Computed values

PET-OMAD-S (machine-learned potential) predicts that Pb4SnSTe4 (space group Cm) has a bulk modulus of 43 GPa.
DFT-PBEsol predicts that Al$_3$AuRh$_2$Zr$_3$ (space group P-62m) has a bulk modulus of 155 GPa.
DFT-PBEsol predicts that Ni$_4$Pt$_3$Co (space group P4/mmm) has a bulk modulus of 247 GPa.
SevenNet-l3i5 (machine-learned potential) gives Ga$_3$Co$_6$Fe (space group P2$_1$/m) a bulk modulus of 185 GPa.
DFT-PBEsol predicts that Al$_4$Co$_5$Ta (space group P4/mmm) has a bulk modulus of 199 GPa.
PET-OMAD-S (machine-learned potential) predicts that SnAu$_2$In$_2$ (space group P2$_1$/m) has a bulk modulus of 70 GPa.
rigid-ion Morse (force field) gives TiSi$_3$O$_8$ (space group Immm) a bulk modulus of 278 GPa.
PET-MAD-S 1.6 (machine-learned potential) predicts that ordered Ba$_{0.5}$Ca$_{0.5}$Te$_2$ (space group P4/nbm) has a bulk modulus of 34 GPa.
PET-OMAD-S (machine-learned potential) gives Ga$_2$Nb$_3$C (space group P4$_1$32) a bulk modulus of 180 GPa.
PET-OMAD-S (machine-learned potential) gives Au$_5$AgCuPd (space group C2/c) a bulk modulus of 160 GPa.
DFT-PBEsol predicts that NiLaN (space group P4$_2$/mmc) has a bulk modulus of 138 GPa.
hybrid DFT (HSE06) gives half-Heusler IrTiAs a bulk modulus of 196 GPa.
PET-OMat-S (machine-learned potential) gives palladium silicide (Pd$_2$Si) (space group Fm-3m) a bulk modulus of 157 GPa.
DFT-PBEsol gives MgZnHg2STe3 (space group Pm) a bulk modulus of 44 GPa.
DFT-PBEsol predicts that Al$_2$Ga$_4$AsSb$_5$ (space group C2) has a bulk modulus of 55 GPa.
DFT-PBEsol gives Sr$_2$SO$_5$ (space group C2) a bulk modulus of 60 GPa.
DFT (r2SCAN) predicts that Co3Ga2Ge2 (space group Immm) has a bulk modulus of 161 GPa.
PET-OMAD-S (machine-learned potential) gives Y3Rh2AgIn3 (space group P-62m) a bulk modulus of 91 GPa.
AM05 predicts that antiperovskite SnBa$_3$O (space group Pm-3m) has a bulk modulus of 40 GPa.
DFT-PBEsol predicts that Sn$_2$AlNaO$_6$ (space group R3) has a bulk modulus of 154 GPa.
PET-OMat-S (machine-learned potential) predicts that Ni$_9$Co$_3$Fe$_4$ (space group P-4m2) has a bulk modulus of 167 GPa.
DFT-PBEsol gives Nb$_2$TaSi$_5$Ge (space group P1) a bulk modulus of 186 GPa.
PET-MAD-S 1.6 (machine-learned potential) predicts that Pb4Cd2Te5Se (space group C2/m) has a bulk modulus of 41 GPa.
PET-OMat-S (machine-learned potential) predicts that FeTiH (space group Pmma) has a bulk modulus of 163 GPa.